The (114) surface of Mn5In2Si [I4/mmm] (slab: large) was studied in r2SCAN, where its adsorption energy of N2 by r2SCAN equals -0.45 eV.